Simulation summary

| Formula | Space group | Theory | Result |
|---|---|---|---|
| silver plutonium chloride Ag<sub>3</sub>PuCl<sub>8</sub> | C2/m | r2SCAN+rVV10 | Ag 4d orbital occupancy per atom 9.8; barycentre of the filled part of the Ag 4d band referenced to the Fermi energy -2.46 eV; Pu 6d orbital occupancy per atom 2.2; Pu 5f orbital occupancy per atom 4.9; barycentre of the filled part of the Pu 5f band referenced to the Fermi energy -1.84 eV; Cl 3p orbital occupancy per atom 5.4 |
| LaMnSbO | P4/nmm | DFT-r2SCAN | La 5d orbital occupancy per atom 1.4; centroid of the occupied La 5d PDOS (E<sub>VBM</sub> = 0) -4.07 eV; La 4f orbital occupancy per atom 0.2; centroid of the occupied La 4f PDOS (E<sub>VBM</sub> = 0) -3.22 eV; Mn 3d orbital occupancy per atom 5.5; centroid of the occupied Mn 3d PDOS (E<sub>VBM</sub> = 0) -3.23 eV |
| BaCuAsS<sub>3</sub> | Pbam | DFT-r2SCAN | Ba 5p orbital occupancy per atom 6.0; centroid of the occupied Ba 5p PDOS (E<sub>VBM</sub> = 0) -12.75 eV; Cu 3d orbital occupancy per atom 9.8; centroid of the occupied Cu 3d PDOS (E<sub>VBM</sub> = 0) -1.55 eV; As 4s orbital occupancy per atom 1.8; centroid of the occupied As 4s PDOS (E<sub>VBM</sub> = 0) -10.88 eV |
| BaTaF7 | Pa-3 | DFT-r2SCAN | Ba 5p orbital occupancy per atom 6.0; centroid of the occupied Ba 5p PDOS (E<sub>VBM</sub> = 0) -8.23 eV; Ta 5d orbital occupancy per atom 2.0; centroid of the occupied Ta 5d PDOS (E<sub>VBM</sub> = 0) -3.35 eV; F 2p orbital occupancy per atom 5.6; centroid of the occupied F 2p PDOS (E<sub>VBM</sub> = 0) -1.60 eV |